{"compound": "tetragonal WSi₂(112) slab, Si-terminated, with adsorbed atomic W", "method": "rev-vdW-DF2", "shortest bond from adsorbate W to surface Si [Å]": 2.44, "shortest bond from adsorbate W to surface W [Å]": 3.16}